Simulation summary

2H-tungsten disulfide, neutral S-on-W antisite defect (S_{W}), 24-atom host supercell, W-rich regime; PET-OMAD-S+D3(BJ) (machine-learned potential); defect formation enthalpy ΔH_f 6.84 eV